{"compound": "gas-phase reaction AlMe2(CH2tBu) → AlMe2 + CH2tBu", "method": "r2SCAN-D4//PBE0-D3(BJ)", "remark": "not checked against measurements", "BDE at 298 K [kJ/mol]": 301.6}
{"compound": "gas-phase reaction SiH3Ph → SiH3 + Ph", "method": "PBE0-D3(BJ)", "remark": "not checked against measurements", "BDE at 298 K [kJ/mol]": 392.5, "reaction entropy at 298 K and 1 bar [J/(mol K)]": 169}
{"compound": "the gas-phase reaction TaCl5(NH3) → TaCl5 + NH3", "method": "ωB97M-V//PBE0-D3(BJ)", "remark": "not checked against measurements", "BDE at 298 K [kJ/mol]": 117.2, "Gibbs free energy of reaction at 298 K and 1 bar [kJ/mol]": 72, "Gibbs free energy of reaction at 500 K and 1 bar [kJ/mol]": 42, "Gibbs free energy of reaction at 700 K and 1 bar [kJ/mol]": 12}
{"compound": "gas-phase reaction SeH(tBu) → SeH + tBu", "method": "r2SCAN-D4//PBE0-D3(BJ)", "BDE at 298 K [kJ/mol]": 227.2}